Compound; Space group; System; Functional; Remark; Result
MoSeS; C2/m, No. 12; biaxially strained by -2% in the (100) plane; PBE+D3(BJ); -; "mh* (harmonic average over directions) 0.982 m₀; total energy per atom referenced to zero strain 12.38 meV atom⁻¹; ⟨σ∥⟩ (tension positive) -5.337 GPa"
Mg2SbI; P-6m2, No. 187; pressure: 0.5 GPa; DFT (PBEsol); -; "cell parameter a 4.255 Å; c 7.066 Å; density ρ 4.456 g/cc; average nearest-neighbor distance ⟨dNN⟩ 2.945 Å; ⟨dNN⟩ (Mg site, 7-fold coordination) 3.018 Å"
Mg2HgSeTe2; I-4m2, No. 119; at the lattice parameters of Cd2HgSeTe2; DFT (PBEsol); -; lowest q = 0 optical phonon frequency ν_opt (minus sign if imaginary) 30.55 1/cm
RhCo3; Cmmm, No. 65; -; DFT (PBE); -; "electronic DOS in a window of about ±0.2 eV centered on the Fermi energy 1.313 states/eV per atom; spin polarization ratio near the Fermi energy -50.57 %; maximum local spin moment 1.798 μ_B"
W3Cr5; Cmm2; -; PET-OMat-S (machine-learned potential); -; ΔEf 0.12 eV atom⁻¹
Ti2NbCN2; Amm2, No. 38; (100)-plane biaxial strain: +1%, cell clamped out of plane; DFT (PBEsol); -; "electronic DOS in a window of about ±0.4 eV centered on the Fermi energy 0.380 states/eV per atom; total energy per atom referenced to zero strain 4.519 meV atom⁻¹; ⟨σ∥⟩ (tension positive) 7.431 GPa"
BiNbTe5; Pm, No. 6; at the lattice parameters of TaNbTe5; DFT (PBEsol); -; electronic DOS in a window of about ±0.2 eV centered on the Fermi energy 0.738 states/eV per atom
CdZnSSe; Pmm2; -; PBE+D3; -; lowest q = 0 optical phonon frequency ν_opt (minus sign if imaginary) 59.26 1/cm
Tl4TiSnF12; P-3m1, No. 164; -; DFT-LDA; -; average volume per atom 15.1 Å³ per atom
ordered Hf0.5Zr0.5N; P-6m2, No. 187; uniaxial strain ∥ [0001]: +2.4%; r2SCAN meta-GGA; -; electronic DOS in a window of about ±0.2 eV centered on the Fermi energy 0.296 states/eV per atom
ordered W0.5Mo0.5Te2; -; free-standing 2D crystal; Stillinger-Weber (force field); -; lowest q = 0 optical phonon frequency ν_opt (minus sign if imaginary) 87.83 1/cm
PtCd2Zn; P4/mmm; +2% uniaxial strain along [001], other dimensions held; DFT-LDA; doubtful; total energy per atom referenced to zero strain 2.980 meV atom⁻¹
Ni2B; I4/mcm, No. 140; biaxially strained by +1% in the (100) plane; DFT (PBE); doubtful; εzz (z normal to the (100) plane) -0.906 %
BiSbO4; Cmmm, No. 65; under uniaxial strain of +2.4% in the [001] direction, other dimensions fixed; PBE+D3; -; theoretical smallest direct gap 1.349 eV
VZr2TaSi4; Pmmm, No. 47; -; PET-OMAD-S (machine-learned potential); -; average volume per atom 15.8 Å³ per atom
SrMg; Pm-3m, No. 221; pressure: 4 GPa; DFT (PBE); -; "electronic DOS in a window of about ±0.2 eV centered on the Fermi energy 0.778 states/eV per atom; Fermi-surface average of vF 4.791 10⁵ m/s"